At the DFT (r2SCAN) level, Si at the Σ13 (431)[-111] symmetric tilt grain boundary in fcc Cu (most stable interstitial site, one solute atom per 0.98 nm²) (remark: this method missed its lab check) shows an E_seg vs. substitutional solute in bulk Cu (E_seg < 0: segregation favored) of -0.17 eV.